DFT results

Calculations on Sr2Cu4GeSb3 in P-4m2, no. 115 with r²SCAN yield a states at Fermi level with spin-orbit coupling of 0.28 per eV per atom.
With r²SCAN+rVV10, we obtain for Rb3Sc2PaTe6 in C2/m, no. 12 a states at Fermi level with spin-orbit coupling of 0.73 per eV per atom.